r2SCAN+rVV10 gives a surface O atom (bonded to 4 Mg, and to Si of the adsorbate; 0.5 Å above the adsorbate-free surface's top heavy atom) beside the adsorbed product of the step SiMe3(NMe2) → SiMe3* + NMe2* on clean (100) surface of MgO (θ = 0.71 nm⁻²) (remark: the product may have lower forms) a shortest O–Mg bond length of 2.19 Å, a distance from O to its farthest bonded Mg neighbor of 2.37 Å and a d(O–Si_ads) of 1.70 Å.